DFT results

InP (indium(III) phosphide) (space group F-43m, no. 216), uniaxial tension along [100] superimposed on a constant hydrostatic pressure of 4 GPa, other stress components relaxed, stress and strain relative to the hydrostatic state; r2SCAN (remark: past the first instability in r2SCAN); shortest In-P distance (among the unstrained crystal's neighbours, at the highest stress): 2.68 Å; longest In-P distance (among the unstrained crystal's neighbours, at the highest stress): 2.68 Å